Formula  Symmetry  Case  Method  Remark  Result
SiSn  I-4  Co substituting for Si (next to 4 Si), 1 in 15  DFT-PBEsol  doubtful: the moment doesn't fit the electron count, so bands are partly filled on this k-mesh  calculated energy of the lowest unoccupied state relative to the highest occupied state 0.000 eV
orthorhombic AgCrTiS4  I212121  -  DFT-r2SCAN  -  calculated energy of the lowest unoccupied state relative to the highest occupied state 0.161 eV
monoclinic In5Al3P3As5  Pm  neutral As vacancy (V_As) (site 4 of 5), 32-atom cell  r2SCAN+D3(BJ)-ATM  -  calculated energy of the lowest unoccupied state relative to the highest occupied state 0.000 eV
monoclinic Sr2ZrTiO6  C2/m  neutral Sr vacancy (V_Sr), 30-atom cell  DD-r2SCANH  -  calculated energy of the lowest unoccupied state relative to the highest occupied state 0.000 eV; total spin magnetic moment of the cell 2 μB; largest single-site spin moment (m_max) 0.577 μB
cubic SnGe4SiN8  F-43m  neutral antisite Ge on the N sublattice (Ge_N) (next to 3 Ge and 1 Si), 28-atom cell  DFT-HSE06  -  calculated energy of the lowest unoccupied state relative to the highest occupied state 0.000 eV
orthorhombic In2GaBAs4  Pmm2  S substituting for As (S_As) (next to 2 B), 1 in 16  DFT-r2SCAN  -  calculated energy of the lowest unoccupied state relative to the highest occupied state 0.000 eV
trirutile MgBi2O6  -  -  DFT (LDA)  doubtful: the k-points may have missed a band edge, or a crossing of bands  calculated energy of the lowest unoccupied state relative to the highest occupied state 0.142 eV
CuIrGeS4  Imma  neutral S-on-Ir antisite, 28-atom cell  DFT-PBEsol  -  calculated energy of the lowest unoccupied state relative to the highest occupied state 0.000 eV
monoclinic Hg3S2Se  Cc  In substituting for Hg (In_Hg) (site 1 of 3), 1 in 18  DFT-HSE06  -  calculated energy of the lowest unoccupied state relative to the highest occupied state 0.000 eV
cubic aluminum nitride  F-43m  Co substituting for Al (Co_Al), 3.7% Co  DD-RSH-CAM  -  calculated energy of the lowest unoccupied state relative to the highest occupied state 4.064 eV; total spin magnetic moment of the cell 4 μB; largest single-site spin moment (m_max) 3.246 μB
Ta3CSe3  -  neutral C vacancy (V_C) in a sheet, 28-atom cell  DFT-HSE06  -  calculated energy of the lowest unoccupied state relative to the highest occupied state 0.134 eV
2H-vanadium diselenide  -  -  r2SCAN+D3(BJ)  -  calculated energy of the lowest unoccupied state relative to the highest occupied state 0.180 eV
beta-zinc pyrovanadate  C2/m  Co substituting for vanadium (Co_V), 16.7% Co  TM  -  calculated energy of the lowest unoccupied state relative to the highest occupied state 0.052 eV
monoclinic RbSbO2  C2/c  neutral Sb vacancy (V_Sb), 32-atom cell  BEEF-vdW  -  calculated energy of the lowest unoccupied state relative to the highest occupied state 0.585 eV
ZnN6  C2  Si substituting for N (site 6 of 8), 1 in 48  N12  -  calculated energy of the lowest unoccupied state relative to the highest occupied state 0.960 eV
ζ-vanadium(V) oxide  C2/m  neutral H interstitial (H_i), 42-atom cell  DFT-HSE06  -  calculated energy of the lowest unoccupied state relative to the highest occupied state 1.577 eV; total spin magnetic moment of the cell 1 μB; largest single-site spin moment (m_max) 0.761 μB